Relaxed structures from a DFT study of Hf(NMe2)4 adsorbed on Pt(111), with a quarter layer of O in fcc hollows (2×2)

They can include metastable forms and reference structures, such as a clean host or a free molecule. Learned potentials proposed many of the starting structures, and made any amorphous part.

A slab (C8H24HfN4O4Pt64), relaxed in rev-vdW-DF2 with the first 32 atoms held:
105
Lattice="11.1835 0 0 -5.5917 9.6852 0 0 0 32.2336" pbc="T T F"
Pt 0 1.615 5.037
Pt 2.796 1.615 5.037
Pt 5.591 1.615 5.037
Pt 8.388 1.615 5.037
Pt -1.398 4.035 5.037
Pt 1.398 4.035 5.037
Pt 4.193 4.035 5.037
Pt 6.99 4.035 5.037
Pt -2.796 6.457 5.037
Pt 0 6.457 5.037
Pt 2.796 6.457 5.037
Pt 5.592 6.457 5.037
Pt -4.193 8.878 5.037
Pt -1.398 8.878 5.037
Pt 1.398 8.878 5.037
Pt 4.193 8.878 5.037
Pt 1.398 0.807 7.319
Pt 4.193 0.807 7.319
Pt 6.99 0.807 7.319
Pt 9.786 0.807 7.319
Pt 0 3.228 7.319
Pt 2.796 3.228 7.319
Pt 5.592 3.228 7.319
Pt 8.388 3.228 7.319
Pt -1.398 5.65 7.319
Pt 1.398 5.65 7.319
Pt 4.193 5.65 7.319
Pt 6.99 5.65 7.319
Pt -2.796 8.07 7.319
Pt 0 8.07 7.319
Pt 2.796 8.07 7.319
Pt 5.592 8.07 7.319
Pt -1.373 2.417 9.583
Pt 4.226 2.409 9.559
Pt -2.759 4.824 9.587
Pt 0.029 4.808 9.611
Pt 2.799 4.846 9.627
Pt 5.624 4.821 9.558
Pt -4.167 7.232 9.561
Pt 1.444 7.233 9.594
Pt -1.393 7.261 9.641
Pt -5.566 9.663 9.557
Pt -2.756 9.665 9.561
Pt 0.029 9.665 9.576
Pt 2.827 9.673 9.565
Pt 1.432 2.389 9.671
Pt 7.022 2.402 9.698
Pt 4.23 7.241 9.68
Pt 4.236 4.015 11.812
Pt -4.137 8.844 11.811
Pt 1.438 8.836 11.836
Pt 0.087 1.602 11.882
Pt 2.796 1.604 11.873
Pt 5.678 1.615 11.948
Pt 8.383 1.604 11.938
Pt -1.345 4.028 11.934
Pt 7.024 3.961 11.949
Pt 0.07 6.437 11.872
Pt -2.696 6.471 11.925
Pt 5.581 6.463 11.893
Pt -1.346 8.774 11.947
Pt 4.234 8.784 11.9
Pt 1.452 4.047 11.981
Pt 2.823 6.441 12.105
O 4.235 0.78 13.109
O 9.843 0.758 13.105
O 7.021 5.632 13.105
H -1.424 4.036 13.499
O 1.516 3.874 13.958
H 0.871 6.732 14.048
C 2.895 6.47 14.169
H 3.385 5.527 14.45
H 3.521 7.322 14.475
H -1.444 6.619 14.599
H 1.376 1.363 14.788
N 1.555 6.581 14.823
H 1.717 8.686 15.143
H 9.343 1.2 15.531
H -2.821 5.915 15.462
H 0.174 0.291 15.581
H 3.569 3.21 15.6
Hf 0.853 4.489 15.621
C -1.806 6.341 15.601
C 0.735 1.234 15.676
C 9.767 2.203 15.67
H 9.096 3.067 15.695
C 1.473 7.766 15.704
N -0.157 2.391 15.77
H 0.456 7.85 16.108
N -0.904 5.407 16.247
H -1.923 7.275 16.192
H 2.181 7.647 16.537
H 1.384 1.209 16.564
C 3.577 3.537 16.651
H 4.445 4.212 16.792
N 2.325 4.202 17
H 3.749 2.644 17.286
H -2.38 4.622 17.573
C -1.36 5.064 17.581
H -0.695 4.32 18.056
H -1.4 5.949 18.25
C 2.318 4.634 18.386
H 1.39 5.172 18.631
H 3.165 5.317 18.598
H 2.412 3.778 19.085

A slab (C8H24HfN4O4Pt64), relaxed in vdW-DF2 with the first 32 atoms held:
105
Lattice="11.6431 0 0 -5.8215 10.0832 0 0 0 33.5584" pbc="T T F"
Pt 0 1.681 5.244
Pt 2.911 1.681 5.244
Pt 5.821 1.681 5.244
Pt 8.732 1.681 5.244
Pt -1.456 4.201 5.244
Pt 1.456 4.201 5.244
Pt 4.366 4.201 5.244
Pt 7.277 4.201 5.244
Pt -2.911 6.722 5.244
Pt 0 6.722 5.244
Pt 2.911 6.722 5.244
Pt 5.821 6.722 5.244
Pt -4.366 9.243 5.244
Pt -1.456 9.243 5.244
Pt 1.456 9.243 5.244
Pt 4.366 9.243 5.244
Pt 1.456 0.84 7.62
Pt 4.366 0.84 7.62
Pt 7.277 0.84 7.62
Pt 10.188 0.84 7.62
Pt 0 3.361 7.62
Pt 2.911 3.361 7.62
Pt 5.821 3.361 7.62
Pt 8.732 3.361 7.62
Pt -1.456 5.882 7.62
Pt 1.456 5.882 7.62
Pt 4.366 5.882 7.62
Pt 7.277 5.882 7.62
Pt -2.911 8.402 7.62
Pt 0 8.402 7.62
Pt 2.911 8.402 7.62
Pt 5.821 8.402 7.62
Pt 4.409 2.506 9.946
Pt 5.867 5.016 9.947
Pt -4.339 7.514 9.949
Pt -5.797 10.048 9.943
Pt -2.861 10.056 9.945
Pt -1.433 2.513 9.98
Pt -2.865 5.014 9.992
Pt 0.028 4.989 10.012
Pt 2.906 5.051 10.037
Pt 1.512 7.531 9.986
Pt -1.447 7.551 10.031
Pt 0.033 10.061 9.973
Pt 2.95 10.076 9.957
Pt 1.496 2.487 10.063
Pt 7.317 2.497 10.096
Pt 4.392 7.522 10.098
Pt 4.434 4.177 12.282
Pt 0.086 6.697 12.345
Pt -4.285 9.185 12.278
Pt 1.494 9.211 12.323
Pt 0.122 1.668 12.358
Pt 2.887 1.668 12.351
Pt 5.782 6.744 12.403
Pt 4.41 9.106 12.408
Pt 5.949 1.697 12.486
Pt 8.698 1.682 12.489
Pt 7.318 4.078 12.495
Pt -1.396 4.18 12.464
Pt 1.541 4.235 12.477
Pt -2.758 6.739 12.454
Pt -1.385 9.078 12.491
Pt 2.921 6.717 12.704
O 4.403 0.808 13.537
O 10.264 0.784 13.545
O 7.311 5.862 13.541
H -1.463 4.156 14.038
O 1.614 4.024 14.505
H 0.909 6.977 14.749
C 2.96 6.765 14.809
H 3.516 5.878 15.106
H 3.507 7.664 15.096
H -1.433 6.605 15.275
H 1.767 1.435 15.431
N 1.598 6.773 15.485
H 1.71 8.852 16.016
H 10.185 0.997 16.095
H -2.793 5.813 16.064
H 0.64 0.264 16.164
C -1.128 2.024 16.241
H 3.845 3.513 16.19
Hf 0.963 4.56 16.223
C -1.813 6.28 16.245
C 1.115 1.241 16.286
H 9.767 2.809 16.254
N 0.108 2.331 16.364
C 1.494 7.887 16.486
N -0.874 5.355 16.898
H -1.985 7.179 16.861
H 0.486 7.903 16.898
H 1.721 1.257 17.194
C 3.812 3.78 17.248
H 2.207 7.707 17.291
H 4.608 4.513 17.443
N 2.485 4.324 17.607
H 4.043 2.878 17.836
H -2.361 4.451 18.144
C -1.378 4.944 18.217
H -0.696 4.234 18.699
H -1.497 5.803 18.896
C 2.418 4.673 19.034
H 1.442 5.095 19.286
H 3.182 5.418 19.298
H 2.583 3.794 19.675

A slab (O4Pt64), relaxed in r2SCAN+rVV10 with the first 32 atoms held:
68
Lattice="11.1024 0 0 -5.5512 9.615 0 0 0 25" pbc="T T F"
Pt 0 1.603 5
Pt 2.776 1.603 5
Pt 5.551 1.603 5
Pt 8.327 1.603 5
Pt -1.388 4.006 5
Pt 1.388 4.006 5
Pt 4.163 4.006 5
Pt 6.939 4.006 5
Pt -2.776 6.41 5
Pt 0 6.41 5
Pt 2.776 6.41 5
Pt 5.551 6.41 5
Pt -4.163 8.814 5
Pt -1.388 8.814 5
Pt 1.388 8.814 5
Pt 4.163 8.814 5
Pt 1.388 0.801 7.266
Pt 4.163 0.801 7.266
Pt 6.939 0.801 7.266
Pt 9.715 0.801 7.266
Pt 0 3.205 7.266
Pt 2.776 3.205 7.266
Pt 5.551 3.205 7.266
Pt 8.327 3.205 7.266
Pt -1.388 5.609 7.266
Pt 1.388 5.609 7.266
Pt 4.163 5.609 7.266
Pt 6.939 5.609 7.266
Pt -2.776 8.012 7.266
Pt 0 8.012 7.266
Pt 2.776 8.012 7.266
Pt 5.551 8.012 7.266
Pt -1.354 2.378 9.499
Pt 4.187 2.372 9.524
Pt -2.748 4.79 9.499
Pt 0.064 4.771 9.521
Pt 2.807 4.777 9.501
Pt 5.561 4.758 9.546
Pt -4.134 7.169 9.502
Pt 1.419 7.188 9.482
Pt -5.522 9.591 9.51
Pt -2.736 9.609 9.538
Pt 0.028 9.595 9.507
Pt 2.812 9.59 9.507
Pt 1.423 2.348 9.594
Pt 6.982 2.379 9.604
Pt -1.387 7.195 9.569
Pt 4.231 7.196 9.575
Pt -1.35 3.993 11.747
Pt -4.133 8.72 11.735
Pt 0.08 1.608 11.817
Pt 5.665 1.593 11.844
Pt 4.266 4.01 11.791
Pt 0.062 6.383 11.795
Pt 2.776 6.378 11.781
Pt -1.306 8.669 11.85
Pt 1.442 8.753 11.76
Pt 2.718 1.474 11.924
Pt 8.323 1.589 11.861
Pt 7.015 3.91 11.864
Pt 1.334 4.08 11.857
Pt -2.654 6.415 11.868
Pt 5.52 6.414 11.862
Pt 4.186 8.684 11.871
O 4.282 0.703 12.991
O 9.77 0.754 12.977
O 2.811 3.254 12.952
O 7 5.579 12.984

A slab (O4Pt64), relaxed in vdW-DF2 with the first 32 atoms held:
68
Lattice="11.6431 0 0 -5.8215 10.0832 0 0 0 33.5584" pbc="T T F"
Pt 0 1.681 5.244
Pt 2.911 1.681 5.244
Pt 5.821 1.681 5.244
Pt 8.732 1.681 5.244
Pt -1.456 4.201 5.244
Pt 1.456 4.201 5.244
Pt 4.366 4.201 5.244
Pt 7.277 4.201 5.244
Pt -2.911 6.722 5.244
Pt 0 6.722 5.244
Pt 2.911 6.722 5.244
Pt 5.821 6.722 5.244
Pt -4.366 9.243 5.244
Pt -1.456 9.243 5.244
Pt 1.456 9.243 5.244
Pt 4.366 9.243 5.244
Pt 1.456 0.84 7.62
Pt 4.366 0.84 7.62
Pt 7.277 0.84 7.62
Pt 10.188 0.84 7.62
Pt 0 3.361 7.62
Pt 2.911 3.361 7.62
Pt 5.821 3.361 7.62
Pt 8.732 3.361 7.62
Pt -1.456 5.882 7.62
Pt 1.456 5.882 7.62
Pt 4.366 5.882 7.62
Pt 7.277 5.882 7.62
Pt -2.911 8.402 7.62
Pt 0 8.402 7.62
Pt 2.911 8.402 7.62
Pt 5.821 8.402 7.62
Pt -5.787 10.076 9.93
Pt 5.856 0.03 10.014
Pt 8.742 0.013 9.96
Pt 1.535 2.532 10.029
Pt 4.436 2.501 10.013
Pt 10.199 2.497 9.976
Pt -2.865 5.042 9.959
Pt 0.05 5.038 9.959
Pt 5.868 5.031 9.966
Pt 2.92 5.063 9.957
Pt -4.323 7.538 9.966
Pt 4.402 7.518 10.03
Pt 1.492 7.592 10.017
Pt -2.856 10.076 9.954
Pt 7.294 2.531 10.089
Pt -1.404 7.556 10.063
Pt -1.335 4.188 12.321
Pt 4.32 4.271 12.272
Pt -4.325 9.233 12.306
Pt 4.443 9.286 12.327
Pt 0.052 1.641 12.365
Pt 2.827 1.672 12.427
Pt 7.388 4.134 12.365
Pt -1.376 9.141 12.428
Pt 1.489 9.166 12.358
Pt 8.976 1.735 12.495
Pt 1.507 4.033 12.504
Pt -0.034 6.723 12.454
Pt -2.766 6.782 12.497
Pt 3.087 6.835 12.527
Pt 5.785 6.809 12.466
Pt 5.811 2.04 12.799
O 4.327 0.784 13.546
O 7.402 0.815 13.48
O 1.532 5.849 13.495
O 7.339 5.874 13.509
